Calculations on Ti9Mn9Al2 [P42/m] with GGA-PBEsol yield a net magnetic moment of 0.30 μB per atom. Calculations on Y2BeSi2 [Pmm2, No. 25] with r2SCAN meta-GGA yield a volume of 19.3 Å³ per atom. With r2SCAN+DMFT at 600 K with J = 0.4 eV and a fixed double counting, paramagnetic, we obtain for FePdAs [P4/nmm, No. 129] (j: 0.4, double counting: fixed, bands: r2scan, kelvin: 600) a paramagnet's gap by DMFT of 0.0 eV, a paramagnet's largest lasting local moment along one axis by DMFT of 0.48 μB and a largest instantaneous local moment along one axis by DMFT of 1.63 μB. Calculations on Sc3SiS2 [Immm, No. 71] with r2SCAN meta-GGA yield a density of 3.36 g/cm³, an energy above competing phases of 10 meV/atom, a cohesive energy of 5.48 eV/atom and a states at Fermi level of 0.29 per eV per atom. With r2SCAN meta-GGA, we obtain for MnFe3Al [P21/c] a computed band gap of 0.00 eV. With r2SCAN meta-GGA, we obtain for SrMgIn2O5 [P21/m, No. 11] a volume of 13.3 Å³ per atom. Calculations on Cu5V2O10 [P-3m1, No. 164] with r2SCAN+U yield a bulk modulus of 83 GPa. With r2SCAN meta-GGA, we obtain for the (211) surface of Ca2RuTcO6 [P21/c] a surface energy of 1.48 J/m². With r2SCAN meta-GGA, we obtain for BaMg2Te3 [Cmcm, No. 63] a volume of 32.3 Å³ per atom. Calculations on Cr2CuAs2 [P-6m2, No. 187] with r2SCAN+rVV10 yield a volume of 16.4 Å³ per atom. With r2SCAN meta-GGA, we obtain for Cs4SnGe8 [I4mm] a net magnetic moment of 0.00 μB per atom. Calculations on FeNiIr2 [I-4m2, No. 119] with r2SCAN meta-GGA yield a net magnetic moment of 1.00 μB per atom. Calculations on GaSi2 [C2/c, No. 15] with r2SCAN meta-GGA yield a formation energy of 0.04 eV per atom. With r2SCAN meta-GGA, we obtain for a 2H-BaMnO3(10-10) slab [P63/mmc, No. 194] a surface energy of 0.66 J/m². Calculations on GeSi3 [P-4m2, No. 115] with r2SCAN meta-GGA yield a formation energy of 0.01 eV per atom. Calculations on SiAs2S5 [P-421m, No. 113] with r2SCAN+rVV10 yield a formation energy of -0.35 eV per atom.